Simulation summary

Calculations on N-vacancy defect near the interface between Si$_{4}$O$_{5}$N$_{2}$ and Si(001) (3.7 Å into the amorphous Si4O5N2 from interface 2, at a site bonded to 3 Si) with r²SCAN (remark: one site in one model; the defect moves or rebonds away from this site; the same calculation in HSE06 missed its lab check) yield an effective correlation energy U (charge 0) of -0.90 eV.
With r²SCAN, we obtain for a single Si vacancy in the near-interface region of Si$_{3}$N$_{4}$ on (001)-oriented Si (9.3 Å into the Si from interface 2, at a site bonded to 4 Si) (remark: one site in one model; a nearby site is lower; a lower state of another sort isn't counted; the same calculation in HSE06 missed its lab check) an effective correlation energy U (charge +1) of 0.16 eV.